Calculated properties

[SOGGA] Zr4Zn2In5 (P2/m): density of states within about 0.4 eV of the Fermi energy = 0.476 states/eV per atom
[r²SCAN] orthorhombic Ce1 Ni1 Si4 (Cmcm) (remark: doubtful: the average over energy may be far from the value at the Fermi level itself, and can even change the other way): density of states within about 0.4 eV of the Fermi energy = 0.582 states/eV per atom
[HSE] tetragonal Al8 Si1 (I4/mmm), Tl(Al) defect (next to 10 Al and 2 Si), substituted fraction x = 1/64: density of states within about 0.4 eV of the Fermi energy = 0.361 states/eV per atom
[DFT-LDA] trigonal Fe5 Sn1 (P-3m1): density of states within about 0.4 eV of the Fermi energy = 0.913 states/eV per atom, spin polarization P close to the Fermi level = -12.74 %, max. atomic spin moment m_s = 2.343 μ_B
[HLE17] hexagonal Ga4 Mg7 (P-6m2): density of states within about 0.4 eV of the Fermi energy = 0.313 states/eV per atom
[r2SCAN+SOC] VHf2NbC4 (P-1), Cl substituting for C (next to 3 Hf, 1 Nb and 2 V), 1 in 16: density of states within about 0.4 eV of the Fermi energy = 0.291 states/eV per atom
[GGA-PBEsol] tetragonal Nb4 Pd1 Ta5 (P4/mmm), v(Ta)^× defect (next to 8 Nb and 6 Ta), calculated in a cell of 40 atoms: density of states within about 0.4 eV of the Fermi energy = 1.098 states/eV per atom
[GFN1-xTB (tight binding)] 2H-niobium diselenide, Cl(Se) defect, substituted fraction x = 1/16 (remark: doubtful: the cells may differ in a second way, such as a distortion that only some of them made, so their differences needn't come from the stated change): density of states within about 0.4 eV of the Fermi energy = 1.016 states/eV per atom
[GGA-PBEsol] cubic Cr1 Mn1 V2 (Fm-3m): density of states within about 0.4 eV of the Fermi energy = 0.635 states/eV per atom
[GGA-PBEsol] tetragonal Cu1 Eu1 Ga3 (I4mm) (remark: not the ground state): density of states within about 0.4 eV of the Fermi energy = 1.561 states/eV per atom, spin polarization P close to the Fermi level = 77.79 %, max. atomic spin moment m_s = 6.698 μ_B
[rev-vdW-DF2] monoclinic Al1 Ca6 Mg5 (C2/m), Mn(Mg) defect (site 1 of 3), substituted fraction x = 1/10: density of states within about 0.4 eV of the Fermi energy = 0.826 states/eV per atom, spin polarization P close to the Fermi level = -8.48 %, net μ_spin per cell = 4.034 μ_B, max. atomic spin moment m_s = 3.930 μ_B
[r²SCAN] trigonal Ag3 In6 Ni1 (P3m1), v(In)^× defect (next to 5 Ag and 6 In), calculated in a cell of 30 atoms: density of states within about 0.4 eV of the Fermi energy = 0.322 states/eV per atom
[DFT-LDA] trigonal Ir3 Si2 (P-3m1), Mn(Ir) defect (11-fold site), substituted fraction x = 1/18: density of states within about 0.4 eV of the Fermi energy = 0.267 states/eV per atom, spin polarization P close to the Fermi level = -23.89 %, net μ_spin per cell = 2.616 μ_B, max. atomic spin moment m_s = 2.531 μ_B
[r²SCAN] trigonal C3 Nb1 Si1 W1 (P3m1), Si(W)^× defect, calculated in a cell of 24 atoms: density of states within about 0.4 eV of the Fermi energy = 0.323 states/eV per atom
[mBEEF] Zr3Ti3FeSe2 (P31m): density of states within about 0.4 eV of the Fermi energy = 0.735 states/eV per atom
[r²SCAN] PtPdTe3Se, neutral Te vacancy (site 1 of 3) in a sheet, 24-atom cell: density of states within about 0.4 eV of the Fermi energy = 0.425 states/eV per atom